Calculated properties

[transition-state theory on HSE06-D3(BJ)//r2SCAN+rVV10] methylated amorphous SiO2 with 2.8 × 10¹⁴ Si-CH3/cm² and 1.4 × 10¹⁴ OH/cm² (SiOCH model), reaction O-H* + CoCp2 → O-Co(C5H5)* + CpH (CoCp2 = bis(cyclopentadienyl)cobalt) at a full inhibitor layer of acetic acid (bound by AcOH + OH* → C2H3O2* + H2O; 0.7 per nm²), 1.45 nm² surface unit cell, gas-phase pressure of 10 Pa (remark: not checked against measurements; its electronic state is in doubt; one patch of a glass that a learned potential made; the slab may have a lower form; with estimated vibrations): Ea,des of the gaseous product at 250 °C (Arrhenius) = 0.81 eV, 250 °C desorption rate constant of the gaseous product, as log10(k/s⁻¹) = 11.4